Computed values

r2SCAN+rVV10 predicts that Al/Ta-substituted SrTiO3 in the perovskite structure (1 Ti-site Al and 1 Ti-site Ta per 8 f.u.) (lowest in energy of the configurations tested, no applied stress, space group Pm, referred to pseudocubic axes a ≤ b ≤ c) (remark: not checked against measurements; omits the quantum motion that keeps real SrTiO3 non-polar; includes local shifts around the defects) has a mean Ti polar displacement ⟨u_a⟩ of 0.029 Å, an average Ti polar off-centering along b of 0.027 Å and a mean Ti polar displacement ⟨u_c⟩ of 0.000 Å. LAK on r2SCAN geometries predicts that an O atom (bonded to 2 In and 2 Ga; to 1 In, 2 Ga and 1 Zn without the defect; 2.62 Å from the defect) at interstitial H (charge -1; as H on metal; nearest metals Zn at 1.7 Å, Ga at 1.7 Å, Zn at 2.3 Å, Zn at 2.7 Å and Ga at 3.1 Å) in amorphous In-Ga-Zn-O (In:Ga:Zn = 4:1:1) (remark: such values missed their lab check; a learned potential made the glass; usually not the lowest form at this charge) has a C_Q(¹⁷O) of 2.87 MHz. transition-state theory on RPBE//r2SCAN+rVV10 gives the reaction SiH2Cl* → SiH* + HCl(g) (elimination from an adsorbed fragment; the group's Cl leaves with one of its own H atoms) at the two atoms of one dimer (Si-SiH2Cl and Si-H) on Si(001)-(2×1) with all other surface sites capped by H (lateral cell area of 2.36 nm²) (remark: not checked against measurements) a lg(k/s⁻¹), path start → TS, at 400 °C of -6.2, a lg(k/s⁻¹), path start → TS, at 600 °C of -1.6, a lg(k/s⁻¹), path start → TS, at 800 °C of 1.3 and a lg(k/s⁻¹), path start → TS, at 1000 °C of 3.3. r2SCAN meta-GGA gives a Zn atom (bonded to 5 O; 3.70 Å from the defect) at an O vacancy holding one H (charge +1; as H on metal; the missing O was bonded to 3 In and 1 Ga; nearest metals In at 2.1 Å, In at 2.2 Å, Ga at 2.3 Å, In at 2.3 Å and Ga at 3.3 Å) in amorphous-phase InGaZnO4 (remark: such values missed their lab check; a learned potential made the glass) a zinc-67 quadrupolar coupling C_Q of -8.6 MHz and an asymmetry parameter η of the electric field gradient tensor of 0.71. r2SCAN+rVV10 gives O-covered W(110) at a coverage of 1.2 O atoms/nm², starting from the clean surface (A = 0.85 nm² per surface cell) a n_bb,broken per simulation cell of 0.0. ωB97X-D3(BJ) gives gaseous Hf(OSiH2OSiH2OSiH2(cyclo[CHCHCHCHCH]))(CH3O)3 an electric dipole moment of 1.98 D. r2SCAN meta-GGA gives Mn substituting for Hf in monoclinic HfO2 (#14) (spin state with total moment 4 μB for defect charge +1 and 3 μB for defect charge 0) (remark: the spin is unsure; one charge would lose its carrier to a band; such energies were too low in their lab check) a photon energy of vertical emission on electron capture at charge +1, if radiative of 3.73 eV. ωB97M-V//PBE0-D3(BJ) gives gaseous BEt2 a spin multiplicity 2S+1 of the electronic ground state of 2. r2SCAN+rVV10 predicts that the etch step *NbO + *F → NbOF(g) (the Nb is an adatom, and takes F from the terrace) on Nb(110) with 7.3 F per nm² on its terrace (1.23 nm² cell) (remark: not checked against measurements) has a ΔE_rxn before desorption of the products of 0.15 eV and a reaction energy, final state the adsorbed product in its most stable form found of -0.21 eV. ωB97X-D3(BJ) predicts that the reactant complex of the gas-phase ligand exchange Ir(C2H4)2Cp + AlCl3 → Ir(C2H4)2Cl + AlCpCl2 (singlet) has an entropy difference ΔS vs. free reactants (298 K, 1 bar) of -194.2 J/(mol K), an iridium–aluminum interatomic distance for the additional bond joining the reactants of 2.57 Å, a Mayer bond order of the additional Ir–Al bond between the two reactants of 0.52, a r(C-Al) for the shorter additional inter-reactant bond of 2.70 Å, a Mayer bond order of the shorter additional C-Al bond between the two reactants of 0.16 and a carbon–aluminum interatomic distance (longer additional reactant–reactant bond) of 2.78 Å. r2SCAN meta-GGA predicts that a Ga atom (bonded to 4 O; 3.54 Å from the defect) at an O vacancy holding one H (charge -1; as H on metal; the missing O was bonded to 3 Ga; nearest metals Ga at 1.5 Å, Ga at 1.6 Å, Ga at 2.1 Å, Ga at 2.7 Å and Ga at 3.4 Å) in amorphous In-Ga-Zn-O (In:Ga:Zn = 1:4:1) (remark: such values missed their lab check; a learned potential made the glass; metals trap two of the electrons, and in HSE06 such forms are almost never as stable as charge +1) has a ⁷¹Ga quadrupolar coupling constant C_Q of 16.9 MHz and an asymmetry parameter η of the electric field gradient tensor of 0.61. r2SCAN+rVV10 predicts that BF3 on CH3-passivated amorphous SiO2 with 4.1 Si-bound CH3 groups per square nanometre (associative (non-dissociative) adsorption at 0.69 nm⁻²) (remark: one small patch, and a learned potential made the glass; at best metastable, as a reacted form is lower in r2SCAN+rVV10) has a surface preparation energy (distortion to the adsorption geometry) of 0.04 eV, a deformation energy of the adsorbate of 0.08 eV, an interaction term of the adsorption energy, with adsorbate and surface in their deformed geometries of -0.57 eV, a non-local van der Waals contribution to the adsorption energy of -0.23 eV, a change in zero-point energy upon adsorption of 0.02 eV and a highest harmonic vibrational frequency of the adsorbate of 1421 cm⁻¹.